DFT results

When ordered Cd0.5Hg0.5S0.25Se0.75 (Pm, no. 6) is calculated with GGA-PBEsol, the heat of formation is -0.38 eV atom⁻¹.

We ran GGA-PBE on AlNbO4 (Cmmm) and found that its V/N is 10.6 Å³/atom.

We ran r²SCAN on the MnP-type PdGe (010) surface (3.6 Å slab) and found that its work function φ is 4.92 eV.

When an atomically thin sheet of Sn2GeSe6 (P-31m, no. 162) (2-layer slab) is calculated with r²SCAN, the hole effective mass (harmonic mean over directions) is 0.322 m0.

We ran GGA-PBEsol on PbZnPF (P4/nmm, no. 129) (remark: doubtful: the gap is so narrow that the bands may be crossed or inverted) and found that its computed energy band gap is 0.14 eV.

When Zr_Hf in HfMoCN (P3m1, no. 156) (site fraction 1/9) is calculated with GGA-PBEsol, the substitutional energy is 0.03 eV.

We ran GGA-PBEsol on the Y-Fe-Ni compound YFeNi4 (P-6m2, no. 187) and found that its V/N is 13.3 Å³/atom.

When Nb2AsP (Cm) is calculated with GGA-PBEsol, the unit-cell parameter a is 11.94 Å, the lattice parameter b is 3.368 Å, the lattice parameter c is 10.18 Å and the β angle of the conventional unit cell is 106.4 °.

When an atomically thin sheet of ordered InSe0.5S0.5 (P-3m1, no. 164) (2-layer slab) is calculated with HSE, the VBM depth below vacuum is 6.41 eV.

When Hf5C2N3 (R-3m, no. 166) is calculated with GGA-PBE, the lowest ω_opt(Γ) (< 0 if imaginary) is 74.87 1/cm.

When CrMnO4 (chromium manganese oxide) (Cmmm, no. 65) is calculated with GGA-PBEsol, the density of states within about 0.4 eV of the Fermi energy is 0.375 states/eV per atom, the spin polarization around the Fermi energy is -62.22 % and the maximum local spin moment is 2.464 μ_B.

When Cu substituting for Li in β-LiAl (Fd-3m) (1 in 16) is calculated with r²SCAN+D4, the density of states within about 0.4 eV of the Fermi energy is 0.146 states/eV per atom.